Simulation summary

Crystal, Symmetry, System, Theory, Remark, Result
AgSn, Pm-3m, -, r2SCAN, -, D(E) averaged from about 0.2 eV below to about 0.2 eV above E_F 0.334 states/eV per atom; average v_F 12.80 10⁵ m/s
Sn2PtTe6, P-3m1, "ε_biax = -3.6% in the (10-10) plane, all other strains zero", HSE06, -, D(E) averaged from about 0.2 eV below to about 0.2 eV above E_F 0.304 states/eV per atom
Zr4FeNiSb2, Pm, -, MS2, -, D(E) averaged from about 0.2 eV below to about 0.2 eV above E_F 0.765 states/eV per atom
Cd3SnO, Pm-3m, lattice fixed to that of Ca3SnO, OFR2, -, D(E) averaged from about 0.2 eV below to about 0.2 eV above E_F 0.431 states/eV per atom
Sc3Cu4, I4/mmm, -, BLYP, -, D(E) averaged from about 0.2 eV below to about 0.2 eV above E_F 0.720 states/eV per atom; electron spin polarization in an energy window around E_F 29.86 %; maximum local spin moment 0.254 μ_B
Ti5Ga3, Cmmm, -, PBEsol, -, D(E) averaged from about 0.2 eV below to about 0.2 eV above E_F 0.869 states/eV per atom; shear modulus (VRH average) 53.18 GPa; E_VRH 140.2 GPa; Voigt-Reuss-Hill Poisson ratio ν_VRH 0.318; longitudinal wave velocity of the polycrystalline aggregate 5.754 km/s; shear sound speed (polycrystalline) 2.974 km/s
Sc2Au2Ag3, C2/m, on the lattice of Sc2Au2Zn3, LDA, -, D(E) averaged from about 0.2 eV below to about 0.2 eV above E_F 0.703 states/eV per atom
Ge4SiC, P3m1, at 5 GPa, HSE06, -, D(E) averaged from about 0.2 eV below to about 0.2 eV above E_F 0.090 states/eV per atom
Zr2Co3NiSi4, P-4m2, -, r2SCAN, -, D(E) averaged from about 0.2 eV below to about 0.2 eV above E_F 0.414 states/eV per atom; electron spin polarization in an energy window around E_F 6.33 %; maximum local spin moment 0.997 μ_B
ordered CuZnS0.5Se1.5, Cmmm, -, PBEsol, -, D(E) averaged from about 0.2 eV below to about 0.2 eV above E_F 0.366 states/eV per atom
LaZnPTe, R-3m, -, rev-vdW-DF2, -, D(E) averaged from about 0.2 eV below to about 0.2 eV above E_F 0.173 states/eV per atom
LaAu4Al3, P4/mmm, lattice fixed to that of LaAu4Ga3, r2SCAN+rVV10, doubtful, D(E) averaged from about 0.2 eV below to about 0.2 eV above E_F 0.491 states/eV per atom
Y5CuIn4, P4/mmm, -, OFR2, -, D(E) averaged from about 0.2 eV below to about 0.2 eV above E_F 0.630 states/eV per atom
MnIrCoAl, P4/nmm, +1.6% [001] uniaxial strain, r2SCAN, -, "D(E) averaged from about 0.2 eV below to about 0.2 eV above E_F 0.582 states/eV per atom; electron spin polarization in an energy window around E_F 22.32 %; maximum local spin moment 3.561 μ_B; orbital part of the moment on the most strongly magnetic element 0.036 μ_B; ΔE vs. the undeformed cell 1.566 meV/atom; σ (uniaxial, tension positive) 2.521 GPa"
CoSn, C2/m, -, PBEsol, -, D(E) averaged from about 0.2 eV below to about 0.2 eV above E_F 0.765 states/eV per atom; shear modulus (VRH average) 71.87 GPa; E_VRH 183.6 GPa; Voigt-Reuss-Hill Poisson ratio ν_VRH 0.277; longitudinal wave velocity of the polycrystalline aggregate 5.006 km/s; shear sound speed (polycrystalline) 2.780 km/s
ordered Mg0.625Zn0.375, Cmmm, -, HSE06, -, D(E) averaged from about 0.2 eV below to about 0.2 eV above E_F 0.293 states/eV per atom